Simulation summary

GGA-PBEsol gives ordered In0.25Ga0.25Al0.5P0.75As0.25 (#8) (remark: doubtful: it includes the strain energy of another functional's geometry) an energy of mixing from Ga2Al2P3As and In2Al2P3As in the Cm structure of 2.368 meV/atom.